## cubic ordered PbHf0.5Ti0.5O3 [Fm-3m], uniaxial [110] strain of +2.4%
mBJ results
remark: doubtful
hole mass (harmonic mean over directions): 0.558 m_e

## trigonal Cu2 O4 Sn1 Zn1 [P-3m1], (0001) plane strained biaxially by +2.25%, remaining dimensions unchanged
rigid-ion Morse (force field) results
energy relative to the unstrained cell: 9.239 meV/atom
mean in-plane stress, positive in tension: 4.725 GPa

## tetragonal As3 Ga1 In2 [I-4m2], (001) plane strained biaxially by -2.4%
PBE results
lowest optical phonon at the zone centre (negative if imaginary): 47.43 cm⁻¹

## Ga3AlP4 [Pmm2]
GW (G₀W₀@PBEsol) results
computed smallest direct gap: 2.173 eV

## InSbTe3, sheet, +2% uniaxial strain along a shortest lattice vector, other dimensions held
PBE results
mean distance to the nearest neighbour: 2.927 Å
height between the outermost atoms: 7.114 Å
shortest distance from In to its first shell of neighbours: 2.892 Å
longest distance from In to its first shell of neighbours: 3.385 Å

## ZrMoN2 [P-6m2], +1% biaxial strain in the (0001) plane
PET-OMAD-S (machine-learned potential) results
energy relative to the unstrained cell: 2.659 meV/atom
mean in-plane stress, positive in tension: 3.950 GPa

## rhombohedral F2 Ge1 I2 Sr1 [R-3m]
LDA results
formation energy: -1.95 eV per atom

## ordered GaSbSe0.5STe1.5, 2D form
HSEsol results
remark: doubtful: this k-mesh is coarse for a metal
work function: 5.35 eV